DFT results

Rb2AgAs (space group Cmcm) by r2SCAN+rVV10 -> theoretical Kane parameter Ep for the transition across the lowest direct bandgap 0.21 eV, theoretical absorption onset relative to the band gap 0.38 eV